Task: estimate the HSE06 result for the (0001) surface of alpha-quartz germanium dioxide in P3_121, No. 152 (17.1 Å film).
Answer: computed smallest direct gap 5.215 eV
Experimentally, bulk GeO2 (hexagonal, quartz type, P3121) has a band gap of 6.6 eV.

Q: What does r2SCAN+D4 give for ordered InSe0.5S0.5 in P-3m1, No. 164?
A: The volume is 28.3 Å³/atom.

Task: estimate the PBEsol result for the (010) surface of HfPtSi2 in Pmn2_1, No. 31 (5.7 Å film).
Answer: mean distance to the nearest neighbour 2.480 Å, distance between the film's outermost nuclei 5.229 Å and shortest distance between two atoms 2.403 Å

Q: What does HSE06@PBE give for GeSiN2O in Cm, No. 8?
A: The computed widest gap near the Fermi level is 5.146 eV and the computed gap between filled and empty levels is 5.146 eV.